Simulation summary

## Al5P3S3 in Pmm2, electrons
r2SCAN with spin–orbit coupling results
Seebeck coefficient at 600 K (doping 1e+18 per cm³): -558 μV/K
Seebeck coefficient at 600 K (doping 1e+19 per cm³): -362 μV/K
Seebeck coefficient at 600 K (doping 1e+20 per cm³): -184 μV/K
Seebeck coefficient at 600 K (doping 1e+21 per cm³): -58 μV/K

## SnRbIO6 in P6322, No. 182, n-type carriers
r2SCAN with spin–orbit coupling results
Seebeck coefficient at 600 K (doping 1e+18 per cm³): -523 μV/K
Seebeck coefficient at 600 K (doping 1e+19 per cm³): -327 μV/K
Seebeck coefficient at 600 K (doping 1e+20 per cm³): -148 μV/K
Seebeck coefficient at 600 K (doping 1e+21 per cm³): -43 μV/K

## Mg2Mo3O8 in P63mc, electrons
HSE06 with spin–orbit coupling results
Seebeck coefficient at 600 K (doping 1e+18 per cm³): -798 μV/K
Seebeck coefficient at 600 K (doping 1e+19 per cm³): -600 μV/K
Seebeck coefficient at 600 K (doping 1e+20 per cm³): -402 μV/K
Seebeck coefficient at 600 K (doping 1e+21 per cm³): -208 μV/K

## Tl3AsO4 in P63, electrons
r2SCAN with spin–orbit coupling results
Seebeck coefficient at 600 K (doping 1e+18 per cm³): -638 μV/K
Seebeck coefficient at 600 K (doping 1e+19 per cm³): -443 μV/K
Seebeck coefficient at 600 K (doping 1e+20 per cm³): -267 μV/K
Seebeck coefficient at 600 K (doping 1e+21 per cm³): -112 μV/K